{"compound": "cubic carbon", "space_group": "Fd-3m", "system": "nearest-neighbor N_C–Al_C pair, charge -1, spin 1/2, about Cs symmetry, nucleus: C with 4 C at 1.53 to 1.54 Å, 3.73 Å from the atom with the most spin, mean of 2 alike", "method": "DD-PBE0 on HSE06 geometries", "isotropic HFCC for ¹³C [MHz]": 14.3, "anisotropic ¹³C HFC A_aniso (A∥ = A_iso + 2A_aniso) [MHz]": 1.14, "spin-up minus spin-down electron count in the atom's Voronoi cell [electrons]": 0.010}
{"compound": "4H-carborundum", "system": "nearest-neighbor Cl_C–B_Si pair, 4H polytype, charge -1, spin 1/2, on the hexagonal site of C and the quasi-cubic site of Si, about C1 symmetry, nucleus: C with 4 Si at 1.88 to 1.89 Å, 4.42 Å from the atom with the most spin", "method": "PBEsol on HSE06 geometries", "isotropic HFCC for ¹³C [MHz]": 24.5, "anisotropic ¹³C HFC A_aniso (A∥ = A_iso + 2A_aniso) [MHz]": 1.41, "spin-up minus spin-down electron count in the atom's Voronoi cell [electrons]": 0.016}